Computed values

Crystal	Symmetry	System	Theory	Remark	Result
2H-AlN	-	Ca-for-Al substitution neighboring a Si-for-Al substitution, charge +1, spin 1/2, about C1 symmetry, nucleus: N with 4 Al at 1.86 to 1.90 Å, 2.79 Å from the atom with the most spin	PBEsol on HSE06 geometries	-	¹⁴N isotropic hyperfine coupling constant 2.00 MHz; ¹⁴N anisotropic hyperfine constant b (A∥ = a + 2b) 3.48 MHz; quadrupolar coupling constant CQ for nitrogen-14 0.11 MHz; net spin within the atom's Voronoi cell 0.065 electrons
(0001) LaF3 surface	-	ligand transfer F* + HI → I* + HF, which hands I to a top La atom (originally bonded to 9 F), 1.33 nm² cell	RPBE//r2SCAN+rVV10	not checked against measurements; other bonds change too	reaction energy from the strongest-bound state located to the separated products 0.26 eV
non-crystalline In-Zn oxide of metal composition In:Zn = 1:3	-	O atom (bonded to 2 In and 1 Zn; 3.99 Å from the defect) at interstitial H (charge -1; as H on metal; nearest metals Zn at 1.6 Å, Zn at 2.4 Å, Zn at 2.4 Å, Zn at 2.7 Å and Zn at 3.2 Å)	HSE06 on r2SCAN geometries	such values missed their lab check; a learned potential made the glass; usually not the lowest form at this charge; includes a lasting rearrangement of the glass	¹⁷O quadrupolar coupling constant C_Q 5.06 MHz
Co(CH2CHCH2)(CO)3 on Co/Si-terminated CoSi(100) with 5.1 preadsorbed CH3 per nm²	-	1.56 nm² cell	rev-vdW-DF2	-	d_max(C-C) within the adsorbate 1.42 angstrom; longest C–O bond in the adsorbed species 1.23 angstrom
non-crystalline In-Zn oxide of metal composition In:Zn = 1:1	-	O atom (bonded to 1 In and 3 Zn; 2.78 Å from the defect) at an O vacancy with one H 4.6 Å away (charge -1; as H on metal; the missing O was bonded to 3 In and 1 Zn; the metals nearest to the vacant site are In at 1.7 Å, In at 2.3 Å, In at 2.5 Å, In at 2.5 Å and Zn at 3.5 Å)	HSE06 on r2SCAN geometries	such values missed their lab check; a learned potential made the glass; it may ionize in a larger cell; metals trap two of the electrons, and in HSE06 such forms are almost never as stable as charge +1	¹⁷O quadrupolar coupling constant C_Q -1.87 MHz
diffusion of the pair of substitutional Al and a vacancy on Ta sites along the (10-13) twin boundary in WC-type TaN	-	-	r²SCAN	not checked against measurements; not relaxed in its magnetic state	minimum migration barrier over directions, relative to the bulk value -0.88 eV; migration barrier in the easiest direction minus the bulk's, plus the segregation energy -3.73 eV
Pt2Si	I4/mmm	decohesion between adjacent (001) planes, with a stepped cut in a cell of 5.58 × 5.58 Å	r²SCAN	not checked against measurements	relaxed cleavage energy (sum over both faces, most stable structure found in r2SCAN) 3.07 J/m²
gaseous HfBr	-	name: hafnium monobromide	binary-encounter-Bethe (BEB) theory on G0W0 levels//ωB97X-D3(BJ)	not checked against measurements	peak value of the total electron ionisation cross-section Q_ion 11.1 Å²; electron energy at which the ionization cross section peaks 51 eV
a-SiO2 (4.1 OH/nm²)	-	reaction O-H* + O-As(NMe2)2* → (O)2As(NMe2)* + HNMe2 (later ligand exchange; following O-H* + As(NMe2)3 → O-As(NMe2)2* + HNMe2; the grafted As is bonded to one O of the surface), 1.45 nm² cell	r2SCAN+rVV10	not checked against measurements; one patch of a glass that a learned potential made	reaction energy to the separated products 0.61 eV; surface reaction energy before desorption of the gaseous product 0.28 eV; desorption energy E_des of the gaseous product 0.32 eV
amorphous InGaZnO_x (In/Ga/Zn molar ratio 10/1/1)	-	In atom (bonded to 5 O; 3.59 Å from the defect) at an O vacancy (charge +2; the missing O was bonded to 4 In; nearest metals In at 2.1 Å, In at 2.4 Å, In at 2.4 Å, In at 2.7 Å and In at 3.6 Å)	r²SCAN	not checked against measurements; a learned potential made the glass; without the cell's charged background, about 0.2 eV higher per unit of positive charge; with the core hole its sign may differ	initial-state contribution to the In 1s binding energy shift from the average over In atoms in the defect-free film 0.19 eV; In 1s binding energy shift in the initial-state approximation, relative to the same atom without the defect 0.28 eV
TiSi	Pnma	interstitial Pd	RPBE on r2SCAN geometries	not checked against measurements	dissolution energy of Pd, referenced to bulk Pd 2.94 eV
NbAl3	I4/mmm	N_i diffusion, in the fastest direction, within the (001) plane, under 1 bar each of NH3 and H2, as if the solution stayed dilute and no compound formed	r2SCAN + harmonic transition-state theory	not checked against measurements	log₁₀ of the permeability Φ (atoms m⁻¹ s⁻¹) at 100 °C -11.2; log₁₀ of the permeability Φ (atoms m⁻¹ s⁻¹) at 400 °C 4.4; log₁₀ of the permeability Φ (atoms m⁻¹ s⁻¹) at 800 °C 11.9
HfZrO4	Pc	N on O's site next to Si on Hf's site, polar orthorhombic phase, Hf and Zr in alternate (001) planes, charge 0, spin 1/2, on the O site with 2 Hf and 1 Zr at a mean 2.11 Å, about C1 symmetry, nucleus: O with 1 Si at 1.72 Å, 1 Hf at 2.18 Å and 1 Zr at 2.52 Å, 2.4 Å from the atom with the most spin	HSE	this charge is never the stable one	isotropic ¹⁷O HFCC -32.5 MHz; axial component of the ¹⁷O hyperfine tensor, (A∥ − A_iso)/2 -12.8 MHz; nuclear quadrupole coupling constant of ¹⁷O -3.95 MHz; asymmetry parameter of the electric-field-gradient (EFG) tensor 0.70; net spin within the atom's Voronoi cell 0.073 electrons; atomic s spin population ρs (PAW sphere) 0.004 electrons
reaction MoH2(EtCp)2* + H* → MoH(EtCp)2* + H2* on Mo(110) precovered with 9.1 H per nm²	-	1.75 nm² cell	harmonic transition-state theory on rev-vdW-DF2	this method missed its lab check on clean surfaces' barriers; an adsorbate's ring lies on the surface, and has nearly left its metal; the barrier may be too high, as the path starts above the reactants' lowest state; may be too fast, as any rise to the separated fragments isn't counted	log10 k_fwd (s⁻¹ per site, unit coverages) at 200 °C -12.7; log10 k_fwd (s⁻¹ per site, unit coverages) at 300 °C -8.1; log10 k_fwd (s⁻¹ per site, unit coverages) at 400 °C -4.9
non-crystalline In-Ga oxide of metal composition In:Ga = 1:2	-	Ga atom (bonded to 5 O; 3.87 Å from the defect) at an O vacancy holding one H (charge +1; as H on metal; the missing O was bonded to 3 Ga; nearest metals Ga at 1.6 Å, Ga at 2.8 Å, Ga at 2.9 Å, In at 3.1 Å and Ga at 3.5 Å)	r²SCAN	such values missed their lab check; a learned potential made the glass	nuclear quadrupole coupling constant C_Q of ⁷¹Ga 11.9 MHz; EFG tensor asymmetry 0.23
a-TeO2	-	reaction Te-O + H2O → Te-OH + H-O of one molecule with one Te-O bond, at one 2.13 Å bond picked as typical, with the attacked Te bonded to 4 O, and the leaving O to 2 Te at an angle of 132° to the bond	r2SCAN+rVV10	not checked against measurements; a learned potential made the glass; other bonds change too	pre-reaction complex (PRC) formation energy from the free gas molecule and the empty glass host -0.23 eV